Simulation summary

At the HSE06 on r2SCAN geometries level, a Ga atom (neighbours O at 1.80, 1.82, 1.85 and 1.89 Å; nearest metal Zn at 2.84 Å; 2.59 Å from the defect) at interstitial H (charge 0; as H on metal; nearest metals Zn at 1.9 Å, In at 2.0 Å, Ga at 2.6 Å, In at 2.9 Å and Zn at 3.0 Å) in amorphous In-Ga-Zn-O (In:Ga:Zn = 3:1:2) (remark: a learned potential made the glass; the structure isn't a minimum in HSE06; this method's Ga and In couplings were 30 to 70% too small in two measured radicals; the isotropic part lacks core polarization; this form is never the stable one in HSE06) shows a ⁶⁹Ga isotropic HFC constant of -24.9 MHz, a principal hyperfine parameter Aii(⁶⁹Ga), smallest by absolute value of -23.8 MHz, an intermediate-magnitude ⁶⁹Ga A-tensor principal component of -24.9 MHz and a principal value of A(⁶⁹Ga) with the largest magnitude of -25.9 MHz.

At the r²SCAN level, a Ga atom (neighbours O at 1.82, 1.92 and 1.95 Å; H at 1.95 Å; nearest metal Zn at 2.70 Å; 1.69 Å from the defect) with the most spin in its sphere at an O vacancy holding one H (charge 0; as H on metal; the missing O was bonded to 2 Ga and 1 Zn; nearest metals Ga at 1.7 Å, Zn at 1.9 Å, Ga at 1.9 Å, Ga at 2.9 Å and Zn at 3.5 Å) in amorphous In-Ga-Zn-O (In:Ga:Zn = 1:3:2) (remark: not checked against measurements; a learned potential made the glass; this method's Ga and In couplings were 30 to 70% too small in two measured radicals; the isotropic part lacks core polarization; this form is never the stable one in HSE06) shows a ⁶⁹Ga isotropic HFC constant of 2271 MHz, a principal hyperfine parameter Aii(⁶⁹Ga), smallest by absolute value of 2204 MHz, an intermediate-magnitude ⁶⁹Ga A-tensor principal component of 2208 MHz and a principal value of A(⁶⁹Ga) with the largest magnitude of 2402 MHz.

At the LAK on r2SCAN geometries level, the metal with the most spin at an O vacancy (charge +1) in amorphous In-Ga-Zn-O (In:Ga:Zn = 2:3:1) (remark: not checked against measurements; a learned potential made the glass; the isotropic part lacks core polarization; such forms are almost never the stable ones; some sites may ionize in a larger cell) shows an isotropic ⁶⁹Ga hyperfine coupling (highest of 16 sites where that is Ga) of 2835 MHz and a scatter (1σ) of the isotropic ⁶⁹Ga hyperfine coupling (over 16 sites where that is Ga) of 672 MHz.

According to LAK on r2SCAN geometries, a Ga atom (neighbours O at 1.86, 1.88, 1.89 and 1.90 Å; nearest metal Ga at 2.95 Å; 4.06 Å from the defect) at an O vacancy (charge +1; the missing O was bonded to 3 Ga; nearest metals Ga at 1.9 Å, Ga at 2.1 Å, Ga at 2.2 Å, Zn at 2.9 Å and Ga at 3.0 Å) in amorphous oxide of Ga and Zn in the atomic ratio 5:1 (remark: not checked against measurements; a learned potential made the glass; it may ionize in a larger cell; the isotropic part lacks core polarization; this form is never the stable one in HSE06) has a ⁶⁹Ga isotropic HFC constant of 136 MHz, a principal hyperfine parameter Aii(⁶⁹Ga), smallest by absolute value of 133 MHz, an intermediate-magnitude ⁶⁹Ga A-tensor principal component of 133 MHz and a principal value of A(⁶⁹Ga) with the largest magnitude of 142 MHz.

According to LAK on r2SCAN geometries, a Ga atom (neighbours O at 1.81, 1.83 and 1.83 Å; nearest metal In at 3.02 Å; 2.05 Å from the defect) at an O vacancy (charge +1; the missing O was bonded to 2 In, 1 Ga and 1 Zn; nearest metals Ga at 2.1 Å, In at 2.1 Å, Zn at 2.6 Å, In at 2.6 Å and Zn at 3.5 Å) in amorphous InGaZnO4 of low density (4.75 g/cm³) (remark: not checked against measurements; a learned potential made the glass; the isotropic part lacks core polarization; this form is never the stable one in HSE06) has a ⁶⁹Ga isotropic HFC constant of 598 MHz, a principal hyperfine parameter Aii(⁶⁹Ga), smallest by absolute value of 565 MHz, an intermediate-magnitude ⁶⁹Ga A-tensor principal component of 567 MHz and a principal value of A(⁶⁹Ga) with the largest magnitude of 662 MHz.

According to LAK on r2SCAN geometries, a Ga atom (neighbours O at 1.81, 1.84, 1.87 and 1.89 Å; nearest metal Zn at 2.84 Å; 4.74 Å from the defect) at an O vacancy (charge +1; the missing O was bonded to 1 Ga and 2 Zn; nearest metals Zn at 1.5 Å, Zn at 1.8 Å, Ga at 2.9 Å, Zn at 3.0 Å and Zn at 3.5 Å) in amorphous oxide of Ga and Zn in the atomic ratio 1:5 (remark: not checked against measurements; a learned potential made the glass; it may ionize in a larger cell; the isotropic part lacks core polarization; this form is never the stable one in HSE06) has a ⁶⁹Ga isotropic HFC constant of 67.7 MHz, a principal hyperfine parameter Aii(⁶⁹Ga), smallest by absolute value of 65.3 MHz, an intermediate-magnitude ⁶⁹Ga A-tensor principal component of 65.4 MHz and a principal value of A(⁶⁹Ga) with the largest magnitude of 72.5 MHz.

According to r²SCAN, a Ga atom (neighbours O at 1.87, 1.90, 1.91 and 1.94 Å; nearest metal Ga at 2.69 Å; 1.67 Å from the defect) at an O vacancy (charge +1; the missing O was bonded to 2 Ga; nearest metals Ga at 1.7 Å, Ga at 1.9 Å, Ga at 3.0 Å, Ga at 3.5 Å and Ga at 3.6 Å) in amorphous-phase Ga₂O₃ (remark: not checked against measurements; a learned potential made the glass; this method's Ga and In couplings were 30 to 70% too small in two measured radicals; the isotropic part lacks core polarization; this form is never the stable one in HSE06) has a ⁶⁹Ga isotropic HFC constant of 138 MHz, a principal hyperfine parameter Aii(⁶⁹Ga), smallest by absolute value of 121 MHz, an intermediate-magnitude ⁶⁹Ga A-tensor principal component of 124 MHz and a principal value of A(⁶⁹Ga) with the largest magnitude of 168 MHz.

At the LAK on r2SCAN geometries level, a Ga atom (neighbours O at 1.82, 1.95, 1.96, 2.01 and 2.10 Å; nearest metal Ga at 3.00 Å; 5.12 Å from the defect) at an O vacancy (charge +1; the missing O was bonded to 3 Ga; nearest metals Ga at 1.7 Å, Ga at 2.4 Å, Zn at 3.3 Å, Zn at 3.4 Å and Ga at 3.5 Å) in amorphous oxide of Ga and Zn in the atomic ratio 2:1 (remark: not checked against measurements; a learned potential made the glass; the isotropic part lacks core polarization; this form is never the stable one in HSE06) shows a ⁶⁹Ga isotropic HFC constant of 18.4 MHz, a principal hyperfine parameter Aii(⁶⁹Ga), smallest by absolute value of 17.8 MHz, an intermediate-magnitude ⁶⁹Ga A-tensor principal component of 17.8 MHz and a principal value of A(⁶⁹Ga) with the largest magnitude of 19.6 MHz.

According to HSE06 on r2SCAN geometries, a Ga atom (neighbours O at 1.83, 1.86, 1.86 and 1.89 Å; nearest metal Ga at 2.82 Å; 2.0 Å from the defect) at an O vacancy (charge +1; the missing O was bonded to 1 In and 2 Ga; nearest metals Ga at 1.8 Å, Ga at 2.0 Å, In at 3.1 Å, Ga at 3.2 Å and Zn at 3.3 Å) in amorphous In-Ga-Zn oxide (In:Ga:Zn = 1:4:1) (remark: not checked against measurements; a learned potential made the glass; this method's Ga and In couplings were 30 to 70% too small in two measured radicals; the isotropic part lacks core polarization; this form is never the stable one in HSE06) has a ⁶⁹Ga isotropic HFC constant of 98.0 MHz, a principal hyperfine parameter Aii(⁶⁹Ga), smallest by absolute value of 85.0 MHz, an intermediate-magnitude ⁶⁹Ga A-tensor principal component of 88.0 MHz and a principal value of A(⁶⁹Ga) with the largest magnitude of 120 MHz.

At the r²SCAN level, a Ga atom (neighbours O at 1.81, 1.83 and 1.89 Å; nearest metal Zn at 2.72 Å; 2.3 Å from the defect) with the most spin in its sphere at an O vacancy (charge +1; the missing O was bonded to 1 In, 1 Ga and 2 Zn; nearest metals Zn at 2.2 Å, Ga at 2.3 Å, In at 2.5 Å, Zn at 2.7 Å and Zn at 2.9 Å) in amorphous In-Ga-Zn-O (In:Ga:Zn = 1:1:2) (remark: not checked against measurements; a learned potential made the glass; this method's Ga and In couplings were 30 to 70% too small in two measured radicals; the isotropic part lacks core polarization; this form is never the stable one in HSE06) shows a ⁶⁹Ga isotropic HFC constant of 1588 MHz, a principal hyperfine parameter Aii(⁶⁹Ga), smallest by absolute value of 1524 MHz, an intermediate-magnitude ⁶⁹Ga A-tensor principal component of 1525 MHz and a principal value of A(⁶⁹Ga) with the largest magnitude of 1715 MHz.

At the HSE06 on r2SCAN geometries level, a Ga atom (neighbours O at 1.81, 1.83 and 1.87 Å; nearest metal In at 3.02 Å; 1.81 Å from the defect) with the most spin in its sphere at an O vacancy (charge +1; the missing O was bonded to 2 In, 1 Ga and 1 Zn; nearest metals Ga at 1.8 Å, In at 2.0 Å, Zn at 2.4 Å, In at 2.7 Å and In at 3.6 Å) in amorphous In-Ga-Zn-O (In:Ga:Zn = 5:1:6) (remark: not checked against measurements; a learned potential made the glass; this method's Ga and In couplings were 30 to 70% too small in two measured radicals; the isotropic part lacks core polarization; this form is never the stable one in HSE06) shows a ⁶⁹Ga isotropic HFC constant of 1148 MHz, a principal hyperfine parameter Aii(⁶⁹Ga), smallest by absolute value of 1081 MHz, an intermediate-magnitude ⁶⁹Ga A-tensor principal component of 1084 MHz and a principal value of A(⁶⁹Ga) with the largest magnitude of 1279 MHz.

At the r²SCAN level, a Ga atom (neighbours O at 1.84, 1.85 and 1.91 Å; nearest metal Zn at 2.71 Å; 1.87 Å from the defect) with the most spin in its sphere at an O vacancy (charge +1; the missing O was bonded to 2 In and 1 Ga; nearest metals Ga at 1.9 Å, In at 2.2 Å, In at 2.3 Å, Zn at 2.9 Å and In at 3.7 Å) in amorphous In-Ga-Zn oxide (In:Ga:Zn = 1:2:1) (remark: not checked against measurements; a learned potential made the glass; this method's Ga and In couplings were 30 to 70% too small in two measured radicals; the isotropic part lacks core polarization; this form is never the stable one in HSE06) shows a ⁶⁹Ga isotropic HFC constant of 1623 MHz, a principal hyperfine parameter Aii(⁶⁹Ga), smallest by absolute value of 1564 MHz, an intermediate-magnitude ⁶⁹Ga A-tensor principal component of 1567 MHz and a principal value of A(⁶⁹Ga) with the largest magnitude of 1738 MHz.

At the HSE06 on r2SCAN geometries level, a Ga atom (neighbours O at 1.85, 1.85 and 1.87 Å; nearest metal Zn at 3.07 Å; 1.76 Å from the defect) with the most spin in its sphere at an O vacancy (charge +1; the missing O was bonded to 1 Ga and 2 Zn; nearest metals Ga at 1.8 Å, Zn at 2.0 Å, Zn at 2.3 Å, Zn at 3.1 Å and Zn at 3.1 Å) in amorphous In-Ga-Zn-O (In:Ga:Zn = 1:1:4) (remark: not checked against measurements; a learned potential made the glass; this method's Ga and In couplings were 30 to 70% too small in two measured radicals; the isotropic part lacks core polarization; this form is never the stable one in HSE06) shows a ⁶⁹Ga isotropic HFC constant of 2033 MHz, a principal hyperfine parameter Aii(⁶⁹Ga), smallest by absolute value of 1960 MHz, an intermediate-magnitude ⁶⁹Ga A-tensor principal component of 1962 MHz and a principal value of A(⁶⁹Ga) with the largest magnitude of 2176 MHz.

At the LAK on r2SCAN geometries level, a Ga atom (neighbours O at 1.80, 1.83 and 1.84 Å; nearest metal Ga at 2.60 Å; 1.94 Å from the defect) at an O vacancy (charge +1; the missing O was bonded to 3 Ga; nearest metals Ga at 1.6 Å, Ga at 1.9 Å, Ga at 2.7 Å, Zn at 3.2 Å and Zn at 3.2 Å) in amorphous Ga-Zn oxide (Ga:Zn = 1:1) (remark: not checked against measurements; a learned potential made the glass; the isotropic part lacks core polarization; this form is never the stable one in HSE06) shows a ⁶⁹Ga isotropic HFC constant of 688 MHz, a principal hyperfine parameter Aii(⁶⁹Ga), smallest by absolute value of 626 MHz, an intermediate-magnitude ⁶⁹Ga A-tensor principal component of 627 MHz and a principal value of A(⁶⁹Ga) with the largest magnitude of 811 MHz.

At the r²SCAN level, a Ga atom (neighbours O at 1.84, 1.84, 1.85 and 1.87 Å; nearest metal Zn at 2.95 Å; 2.94 Å from the defect) at interstitial H (charge 0; as H on metal; nearest metals Zn at 1.8 Å, Zn at 1.8 Å, Ga at 2.9 Å, Ga at 2.9 Å and Zn at 3.2 Å) in amorphous In-Ga-Zn-O (In:Ga:Zn = 1:3:6) (remark: a learned potential made the glass; the structure isn't a minimum in HSE06; this method's Ga and In couplings were 30 to 70% too small in two measured radicals; the isotropic part lacks core polarization; this form is never the stable one in HSE06) shows a ⁶⁹Ga isotropic HFC constant of -36.1 MHz, a principal hyperfine parameter Aii(⁶⁹Ga), smallest by absolute value of -34.4 MHz, an intermediate-magnitude ⁶⁹Ga A-tensor principal component of -36.7 MHz and a principal value of A(⁶⁹Ga) with the largest magnitude of -37.3 MHz.

According to HSE06 on r2SCAN geometries, a Ga atom (neighbours O at 1.90, 1.92, 1.93 and 2.06 Å; nearest metal Ga at 2.79 Å; 1.58 Å from the defect) at an O vacancy (charge +1; the missing O was bonded to 1 In and 2 Ga; nearest metals Ga at 1.6 Å, Ga at 1.7 Å, In at 2.6 Å, Ga at 3.3 Å and In at 3.7 Å) in amorphous oxide of In and Ga in the atomic ratio 1:5 (remark: not checked against measurements; a learned potential made the glass; this method's Ga and In couplings were 30 to 70% too small in two measured radicals; the isotropic part lacks core polarization; this form is never the stable one in HSE06) has a ⁶⁹Ga isotropic HFC constant of 719 MHz, a principal hyperfine parameter Aii(⁶⁹Ga), smallest by absolute value of 691 MHz, an intermediate-magnitude ⁶⁹Ga A-tensor principal component of 692 MHz and a principal value of A(⁶⁹Ga) with the largest magnitude of 773 MHz.

At the HSE06 on r2SCAN geometries level, a Ga atom (neighbours O at 1.82, 1.84, 1.86 and 2.19 Å; nearest metal Ga at 2.90 Å; 2.09 Å from the defect) at an O vacancy (charge +1; the missing O was bonded to 3 Ga; nearest metals Ga at 1.9 Å, Ga at 2.1 Å, Ga at 2.3 Å, Ga at 3.3 Å and In at 3.4 Å) in amorphous In-Ga oxide (In:Ga = 1:1) (remark: not checked against measurements; a learned potential made the glass; the structure isn't a minimum in HSE06; it may ionize in a larger cell; this method's Ga and In couplings were 30 to 70% too small in two measured radicals; the isotropic part lacks core polarization; this form is never the stable one in HSE06) shows a ⁶⁹Ga isotropic HFC constant of 279 MHz, a principal hyperfine parameter Aii(⁶⁹Ga), smallest by absolute value of 264 MHz, an intermediate-magnitude ⁶⁹Ga A-tensor principal component of 265 MHz and a principal value of A(⁶⁹Ga) with the largest magnitude of 309 MHz.

At the HSE06 on r2SCAN geometries level, a Ga atom (neighbours O at 1.80, 1.87 and 1.87 Å; nearest metal In at 3.04 Å; 1.69 Å from the defect) with the most spin in its sphere at an O vacancy (charge +1; the missing O was bonded to 1 In and 2 Ga; nearest metals Ga at 1.7 Å, In at 2.1 Å, Ga at 2.4 Å, Ga at 2.7 Å and Ga at 3.5 Å) in amorphous oxide of In and Ga in the atomic ratio 3:1 (remark: not checked against measurements; a learned potential made the glass; this method's Ga and In couplings were 30 to 70% too small in two measured radicals; the isotropic part lacks core polarization; this form is never the stable one in HSE06) shows a ⁶⁹Ga isotropic HFC constant of 1198 MHz, a principal hyperfine parameter Aii(⁶⁹Ga), smallest by absolute value of 1136 MHz, an intermediate-magnitude ⁶⁹Ga A-tensor principal component of 1139 MHz and a principal value of A(⁶⁹Ga) with the largest magnitude of 1318 MHz.

At the HSE06 on r2SCAN geometries level, a Ga atom (neighbours O at 1.81, 1.81 and 1.92 Å; nearest metal Zn at 2.55 Å; 3.02 Å from the defect) with the most spin in its sphere at an O vacancy holding one H (charge 0; as H on metal; the missing O was bonded to 2 Ga and 1 Zn; nearest metals Zn at 1.6 Å, Ga at 1.8 Å, Zn at 3.0 Å, Ga at 3.0 Å and Zn at 3.4 Å) in amorphous oxide of Ga and Zn in the atomic ratio 1:2 (remark: not checked against measurements; a learned potential made the glass; this method's Ga and In couplings were 30 to 70% too small in two measured radicals; the isotropic part lacks core polarization; this form is never the stable one in HSE06) shows a ⁶⁹Ga isotropic HFC constant of 1173 MHz, a principal hyperfine parameter Aii(⁶⁹Ga), smallest by absolute value of 1097 MHz, an intermediate-magnitude ⁶⁹Ga A-tensor principal component of 1104 MHz and a principal value of A(⁶⁹Ga) with the largest magnitude of 1319 MHz.